Computed values

[r2SCAN] TiAlN2 (I41/amd), Br trapped at a vacancy of Al (remark: not checked against measurements; the small cell strains the interstitial, raising its energy; the lone vacancy reconstructs, with one Ti atom moved from its own site to a site of Al): log₁₀ cv for 50% Br trapping at 100 °C (cv in vacancies per host atom) = -28.7, log₁₀ cv for 50% Br trapping at 400 °C (cv in vacancies per host atom) = -15.8, log₁₀ cv for 50% Br trapping at 800 °C (cv in vacancies per host atom) = -9.8
[HSE06] BiSbTe3 (P2/m), Cr_Sb center, an ordered alloy (remark: an unsure finite-size correction; this method missed its lab check on levels): zero-phonon line for hole capture in charge state -1 = 0.39 eV
[r2SCAN with HSE06 band edges] ordered Hf0.5Zr0.5O2 (P-1), C_i center, an ordered alloy, in the growth that favours it most, with chemical potentials relative to the elements of 0 eV for C (remark: a lower state may be missing; not checked against measurements): formation energy in the -1 charge state with the Fermi level at the valence band maximum = 9.30 eV, formation energy in the -2 charge state with the Fermi level at the valence band maximum = 12.79 eV
[LAK on r2SCAN geometries] amorphous 3:2:1 indium-gallium-zinc oxide, Ga atom (bonded to 4 O; 3.59 Å from the defect) at an O vacancy (charge +2; the missing O was bonded to 2 In, 1 Ga and 1 Zn; nearest metals In at 2.3 Å, In at 2.3 Å, Ga at 2.3 Å, Zn at 2.4 Å and Ga at 3.6 Å) (remark: such values missed their lab check; a learned potential made the glass; includes a lasting rearrangement of the glass; the sign means little, as η is near 1): C_Q(⁷¹Ga) = -16.4 MHz
[r2SCAN on r2SCAN+rVV10 geometries] bare Mo(110), surface Mo atom (bonded to 10 Mo, and to 2 C and Ni of the adsorbate; 0.1 Å above the adsorbate-free surface's top heavy atom; one of 2 alike) beside reacted NiCp2 (split into C10H9Ni (on Mo) and H (on Mo)), coverage 0.89 per nm² (remark: other products may be lower): Bader atomic charge q(Mo) in the electronic ground state = 0.30 e, q_Bader(Mo) with the core hole (hole charge included) = -0.15 e, range (max − min) of Mo 3d5/2 shifts over like atoms in the initial-state approximation = 0.07 eV
[PBEsol with a finer k-mesh on r2SCAN+rVV10 geometries] a shorted capacitor of wurtzite AlN (0001) between Nb(111) electrodes, 8 cation planes thick, bcc Nb strained to fit the film, abrupt single-domain model (remark: the same calculation in r2SCAN+rVV10 missed its lab check; an electrode reconstructed; includes any change in the interface's bonding): ΔφBn on switching P from pointing toward the electrode to pointing away from it = -0.19 eV
[r2SCAN+rVV10] amorphous LaAlO3, reaction Al-O + HCl → Al-Cl + H-O of one molecule with one Al-O bond, at one 1.73 Å bond picked as typical, with the attacked Al bonded to 4 O, and the leaving O to 2 Al and 2 La at angles of 84°, 118° and 131° to the bond, before the molecule comes (remark: a learned potential made the glass): Bader charge on the attacked Al atom = 2.46 e, net Bader charge on the departing O = -1.62 e
[BEEF-vdW on rescaled rev-vdW-DF2 geometries] outward diffusion of N at the stepped Rh(211) surface, the most weakly bound atom of an adsorbed layer of 9.9 N atoms/nm² (7 per cell), with the others left on the surface, from its most stable site 2.15 to 4.3 Å deep to that up to 2.15 Å deep (remark: not checked against measurements; metastable, as a structure with another adatom moved lies lower; a whole plane shifted sideways, so it may depend on the slab's size): effective barrier for the overall process, ZPE not included = 0.86 eV
[r2SCAN] beta-Ga2O3, Br_O center, charge +1, on the O site with 3 Ga at 1.84 to 1.94 Å (remark: such values missed their lab check): initial-state O 1s core-level binding-energy shift relative to the perfect crystal, averaged over 2 atoms 2.8 Å from the defect center = 0.20 eV, initial-state O 1s core-level binding-energy shift relative to the perfect crystal, averaged over 2 atoms 2.9 Å from the defect center = 0.35 eV, oxygen 1s initial-state core-level shift (CLS) in binding energy with respect to the pristine crystal, for the one atom with the lower value among 2 inequivalent types 3.0 Å from the center of the defect = 0.49 eV, initial-state O 1s core-level binding energy shift relative to the pristine crystal for an atom 3.0 Å from the defect center (higher value of 2 inequivalent site types at that distance) = 0.61 eV, initial-state O 1s core-level binding energy shift relative to the pristine crystal, averaged over 2 atoms at 3.1 Å from the defect center (lower value of 2 inequivalent site types at that distance) = 0.34 eV, average initial-state O 1s core-level shift (CLS, binding-energy scale) from pristine bulk for 2 atoms in the shell 3.1 Å from the defect center, higher in value of the shell's 2 environments = 0.55 eV
[ωB97M-V/C-PCM//B3LYP-D4] the aqueous cleavage of the Si-O bond of Si(OH)3-OZr(OH)3 (a cluster model of a silicate of Zr) by water (helped by H3PO4), 3 further explicit waters, etchant at 1 mol/L, associative path (remark: this method missed its lab check; includes the metal's uptake of water; the metal may hold too few waters; forms with a further bridge, which can be much lower, were left out): G(TS3, Si-O breaking) − ΣG(isolated reactants) at 25 °C = -2.1 kJ/mol
[RPBE] Si at the Σ17 (530)[001] symmetric tilt grain boundary in bcc W, 1.14 solute atoms per nm² (remark: the same calculation in r2SCAN missed its lab check): strongest-binding-site segregation energy, relative to the most stable site in bulk W (negative if bound) = -1.17 eV
[harmonic transition-state theory on r2SCAN+rVV10//rev-vdW-DF2] cleavage of SiH3Cl* into SiH3* and Cl* on CsCl-structured RuSi(110) with Ru/Si termination and 7.2 preadsorbed Cl per nm², 0.97 nm² cell (remark: the same calculation in rev-vdW-DF2 missed its lab check on clean surfaces' barriers; the saddle has no imaginary mode on a rigid slab; the surface itself rearranges; the layer rearranges into a higher form than its reference, and a lower one may exist): log10 kb (s⁻¹ per site, unit coverages) at 300 °C = 6.5, log₁₀ of the reaction probability per gas-surface collision at 300 °C, without blocking by the layer = -6.3
[r2SCAN+rVV10] CaMgSi2O6 (amorphous), reaction Si-O + HF → Si-F + H-O of one molecule with one Si-O bond, mean over 2 typical bonds (remark: barely checked against measurements; a learned potential made the glass; probably about 0.2 eV too low, to judge by coupled cluster on molecules; the search is unsure in glasses with a metal; many such bonds gave no path; the molecule may have easier ways to react): saddle-point energy (isolated molecule + pristine glass taken as zero) = 0.72 eV
[HISS] Ga on As's site near the interface of Al2O3 on cation-terminated In0.5Ga0.5As(001), 0.7 Å into the In0.5Ga0.5As from interface 2, the lower cation-terminated (001) face of In0.5Ga0.5As against Al2O3, at a site bonded to 2 Ga + 2 In (remark: one site in one model; shallow levels aren't counted; includes a wider rearrangement of the stack; the defect moves or rebonds away from this site): stable charge state q at EF = EV (In0.5Ga0.5As) = 2 e, favored charge state under n-type-limit conditions, EF = EC of In0.5Ga0.5As = 0.00 e
[PBEsol] In at the Ru/TiN coincidence phase boundary, (0001) plane of Ru against the Ti-terminated (111) plane of TiN, one solute atom per 1.01 nm², matched at 16:13 surface cells, rotated by 13.9°, TiN strained by 0.3% and 0.3% (remark: not checked against measurements; an idealized interface, with no sites tried inside the TiN): segregation energy at the most stable site, relative to a substitutional site in bulk Ru (negative = favorable segregation) = -0.84 eV
[r2SCAN on r2SCAN+rVV10 geometries] hydroxylated wurtzite ZnO(0001) surface with 5.6 OH per nm² in bridge sites, surface Zn atom (bonded to 3 O, and to N of the adsorbate; 1.1 Å below the adsorbate-free surface's top heavy atom) beside the adsorbed product of the step O-Sn(iPr)(NMe2)2* + H2O → O-Sn(iPr)(NMe2)(OH)* + HNMe2 (earlier: Sn(iPr)(NMe2)3 binds at O-H and loses NMe2 as HNMe2), coverage 0.92 per nm² (remark: the slab has an unscreened polarization field; the product may have lower forms): Bader atomic charge q(Zn) in the electronic ground state = 1.24 e, q_Bader(Zn) with the core hole (hole charge included) = 1.80 e
[rev-vdW-DF2] SiH2I on the Si-terminated IrSi(011) surface (axes b < a < c) with a precoverage of 19.1 Ir per nm², 1.57 nm² cell (remark: this method missed its lab check on clean surfaces; the surface itself rearranges; an adsorbed state may be short-lived): ΔEf (vs. SiH4(g), HI(g), H2(g)) = -2.87 eV
[r2SCAN] diffusion of the interstitial H along the coincidence interface of Si-terminated CoSi2(111) with Ti(0001), matched at 7:12 surface cells, rotated by 10.9°, Ti strained by -2.2% and -2.2% (remark: this method missed its lab check; an idealized interface; the host has moments that may be an artifact; the defect probably lies lower away from the interface; not relaxed in its magnetic state; the interface was relaxed in a higher electronic state): defect formation energy at the boundary minus that of the same defect in bulk CoSi2 = -1.46 eV
[optB88-vdW on rev-vdW-DF2 geometries] Si(110) with every atop Si site capped by one H atom, ordered monolayer of the alkyne C8H6 (Si-H* + R-C≡CH → Si-CH=CHR*, R = phenyl), 3.19 molecules per nm², 2 per cell (remark: this kind of calculation missed its lab check; such changes were mostly too negative): WF shift vs. uncoated substrate (flat-band vacuum-level step) = -0.67 eV
[r2SCAN on HSE06 geometries] cubic diamond (C), O_C-Sn_C pair, charge +1, spin 1/2, about Cs symmetry, nucleus: C with 3 C at 1.49 to 1.51 Å, with the most spin (remark: in a test radical the isotropic part was over 25% off the all-electron value): ¹³C isotropic hyperfine parameter a_iso = 175 MHz, b(¹³C) (where A∥ = a + 2b) = 75.4 MHz
[r2SCAN] Al substituting for Si at the coincidence interface of Si-terminated CoSi2(111) with N-terminated WC-type TaN(0001), substituting on the most open Si site, one solute atom per 0.86 nm², matched at 7:12 surface cells, rotated by 10.9°, TaN strained by -2.2% and -2.2% (remark: not checked against measurements; an idealized interface, with no sites tried inside the TaN; a lower structure may exist; the clean interface may be only metastable): ΔE_seg from a substitutional site in bulk CoSi2 (negative = attractive) = -0.36 eV
[r2SCAN] CuAl2 (I4/mcm), suspended (110)-oriented film, 3.11 nm in thickness,, 29 atomic layers, both faces Al-terminated and cut 1.35 Å above the next Al layer, with 4.9 N atoms/nm² adsorbed in an ordered layer on the top face, 300 K, current along [001] (remark: not checked against measurements): ballistic electrical conductance per unit transverse length = 24.3 G₀/nm, ballistic conductance per unit cross-sectional area = 0.607 ×10¹⁵ S/m², Sharvin conductance per unit area relative to the bulk value = 0.544, CRTA conductivity divided by the bulk value at identical τ = 0.379, ballistic conductance ratio G/G_clean (same crystallographic direction) = 0.689
[rev-vdW-DF2] reaction Co(tmeda)Cl2* → Co(tmeda)Cl* + Cl* on Si-terminated CoSi2(111), tmeda: tetramethylethylenediamine (remark: this method puts whole depositions too far uphill): ΔE_rxn (species adsorbed separately) = -0.58 eV
[r2SCAN on HSE06 geometries] GaP, Ga_P center, charge +1, spin 3/2, about Td symmetry, nucleus: P with 4 Ga at 2.34 to 2.37 Å, 3.88 Å from the atom with the most spin, mean of 12 alike (remark: the ground state is unsure; the isotropic part lacks core polarization): isotropic ³¹P hyperfine coupling constant = 21.6 MHz, ³¹P anisotropic hyperfine coupling constant b (A∥ = a + 2b) = 7.21 MHz